Computed values

| Crystal | Case | Method | Voronoi atomic spin population ρ [electrons] |
|---|---|---|---|
| 4H-silicon carbide | pair made of boron replacing carbon and scandium replacing silicon (B_C–Sc_Si), 4H polytype, charge -1, spin 1/2, on the hexagonal site of C and the quasi-cubic site of Si, about Cs symmetry, nucleus: Si with 4 C at 1.88 to 1.89 Å, 3.28 Å from the atom with the most spin | r2SCAN on HSE06 geometries | 0.002 |